sphalerite-type AlN with Ga and Y occupying 8.33% and 8.33% of the cation sublattice, respectively, σ = 0, single SQS configuration, Al$_{40}$Ga$_4$Y$_4$N$_{48}$ | r2SCAN+rVV10 | effective number of nearest neighbors of N: 3.8 | average first-shell bond length of N: 1.913 Å
zinc and tin co-doped GaN, hexagonal BN-like polymorph with planarity enforced, 4.17% and 4.17% of cation sites respectively, σ = 0, single SQS configuration, Ga$_{44}$Zn$_2$Sn$_2$N$_{48}$ | r2SCAN+rVV10 | effective number of nearest neighbors of N: 3.5 | average first-shell bond length of N: 1.943 Å
indium and yttrium co-doped AlN, hexagonal BN-like polymorph with planarity enforced, 16.7% and 16.7% of cation sites respectively, σ = 0, single SQS configuration, Al$_{32}$In$_8$Y$_8$N$_{48}$ | r2SCAN+rVV10 | effective number of nearest neighbors of N: 4.0 | average first-shell bond length of N: 2.016 Å
sphalerite-type GaN with Be and Sn occupying 4.17% and 4.17% of the cation sublattice, respectively, σ = 0, single SQS configuration, Ga$_{44}$Be$_2$Sn$_2$N$_{48}$ | r2SCAN+rVV10 | effective number of nearest neighbors of N: 4.0 | average first-shell bond length of N: 1.942 Å